Task: estimate the SCAN+rVV10 result for Mo1 S2 Se6 Ti1 W2 in Pmm2 (remark: doubtful: it includes the strain energy of another functional's geometry).
Answer: excess enthalpy over a mechanical mixture of Pmm2 W₃MoS₂Se₆ and Pmm2 Ti₃MoS₂Se₆ 20.90 meV atom⁻¹